First-principles data

We ran r²SCAN on the (101) surface of V5Cr4Ni in P4/mmm (8.5 Å film) and found that its mean distance to the nearest neighbour is 2.355 Å, its distance between the film's outermost nuclei is 7.576 Å and its shortest distance between two atoms is 2.217 Å.
We ran r²SCAN on InGa2AsSb2(010) in Cm (4.3 Å thick layer) and found that its mean distance to the nearest neighbour is 2.520 Å, its distance between the film's outermost nuclei is 2.930 Å and its shortest distance between two atoms is 2.399 Å.
We ran r²SCAN on Ti2Pt3Zn2(0001) in R-3m (19.9 Å thick layer) and found that its mean distance to the nearest neighbour is 2.564 Å, its distance between the film's outermost nuclei is 18.41 Å and its shortest distance between two atoms is 2.529 Å.
We ran r²SCAN on Ti2TaNbC4(110) in P4mm (11.0 Å thick layer) and found that its mean distance to the nearest neighbour is 2.113 Å, its distance between the film's outermost nuclei is 8.926 Å and its shortest distance between two atoms is 2.049 Å.
When SrAu2SnS4(010) in I222 (11.4 Å thick layer) is calculated with r²SCAN, the mean distance to the nearest neighbour is 2.422 Å, the distance between the film's outermost nuclei is 10.61 Å and the shortest distance between two atoms is 2.320 Å.
We ran GGA-PBEsol on a slab model of the (001) surface of Mg6Pt5Ag (~14 Å slab cut parallel to {101} of the tetragonal parent structure, with Cd occupying the outermost Mg sites) and found that its mean distance to the nearest neighbour is 2.702 Å, its height between the outermost atoms is 11.93 Å and its distance from a replaced site to the nearest atom of the rest of the film is 2.768 Å.
When the (100) surface of Sc3Se in I-4 (11.0 Å film) is calculated with GGA-PBEsol, the mean distance to the nearest neighbour is 2.751 Å, the distance between the film's outermost nuclei is 10.10 Å and the shortest distance between two atoms is 2.677 Å.
When BaAg2GaGe(100) in P4/nmm (4.5 Å thick layer) is calculated with r²SCAN, the mean distance to the nearest neighbour is 2.708 Å, the distance between the film's outermost nuclei is 2.824 Å and the shortest distance between two atoms is 2.512 Å.